DFT results

formula & case & functional & shortest interfacial Si-Pt bond, adsorbate Si to substrate Pt [Å] & shortest interfacial H-Pt bond, adsorbate H to substrate Pt [Å] \\
\hline
SiH3(NMe2) adsorbed on bare Pt(111) & coverage 0.94 per nm², reacted: split into SiC2H6N (on Pt) and 3 × H (on Pt), 3 Si-H bonds opened & r²SCAN+rVV10 & 2.25 & 1.84 \\